hydroxylated monoclinic HfO2(-111), with 2.3 terminal OH and 2.3 bridging OH per nm², surface Hf atom (bonded to 6 O, and to O of the adsorbate; 1.6 Å below the adsorbate-free surface's top heavy atom; one of 2 alike) beside the adsorbed product of the step O-H* + Hf(OMe)4 → O-Hf(OMe)3* + MeOH, coverage 0.76 per nm² / PBEsol ΔSCF on r²SCAN+rVV10 geometries (remark: its lab check passed, but had no case like this; the product may have lower forms; less sure for a transition metal in a compound) / XPS chemical shift of Hf 4f7/2 from the substrate component 0.15 eV